DFT results

According to r²SCAN+rVV10 with dielectric-dependent hybrid r²SCAN band edges, a GaSb(110) [F-43m]/CdSe(110) [F-43m] stack (remark: this method missed its lab check) has a conduction band lineup (GaSb measured from CdSe) of 0.45 eV.
According to r²SCAN+rVV10 with HSE06 band edges, a Si(110) [Fd-3m]/ZnS(110) [F-43m] stack (remark: this method missed its lab check) has a conduction band lineup (Si measured from ZnS) of -0.60 eV.